Calculated properties

According to r²SCAN, SrCa₂F₆ (P-31m) ((0001) in-plane biaxial strain of +1.6%) has a theoretical electronic band gap of 7.30 eV. According to GGA-PBEsol, Pd5Hg (Cmmm) has a wavenumber of the lowest-lying optical phonon at the Brillouin zone centre (negative if imaginary) of 101.2 cm^-1. At the LDA level, SrCaMgP₂ (Cmc2₁) shows a volume per atom of 23.4 Å³ per atom. According to mBEEF, NbW3 (Immm) (at 8 GPa) has a density of states within about 0.2 eV of the Fermi energy of 0.371 states/eV per atom and an average v_F of 8.382 10⁵ m/s. At the GGA-PBEsol level, Sr₂CaGeO (P4/mmm) (remark: doubtful: the cell and its end members may not have kept one structure) shows a formation energy referenced to the Pm-3m phases of Ca₃GeO and Sr₃GeO of 19.35 meV atom⁻¹. According to GGA-PBEsol, KNa2LaI6 (R3) (+1% biaxial strain in the (0001) plane) has a total (electronic + ionic) dielectric constant of 7.0. At the GGA-PBEsol level, BeZnTe2 (Pmn21) shows a shear sound speed (polycrystalline) of 2.376 km/s and a Debye temperature (elastic) of 269.6 K. At the SCAN level, ordered Sc₀.₂₅Ga₀.₅Al₀.₂₅N (R-3m) shows a theoretical electronic band gap of 1.89 eV. According to MS0, Ca₃AlN₃ (P4/mmm) has an E_f of -0.82 eV/atom. According to r²SCAN, Sr₃CaTa₂O₉ (P-3m1) has an E_f of -3.29 eV/atom. According to HSE06, CsYHgBr6 (P312) (at 1 GPa) has a theoretical minimum direct band gap of 3.179 eV. At the MACE-MPA-0+D3(BJ) (machine-learned potential) level, ordered Sr₀.₅Ca₀.₅WO₄ (I-4) shows a Hill-averaged shear modulus G_H of 19.62 GPa, a VRH-averaged elastic modulus E of 53.95 GPa, a maximum zone-centre phonon frequency ω_max of the modelled cell of 864.9 cm^-1, a formation energy referenced to the I41/a phases of SrWO₄ and CaWO₄ of 8.284 meV atom⁻¹, a Hill-averaged Poisson ratio of 0.375 and an aggregate compressional wave velocity V_P of 4.016 km/s.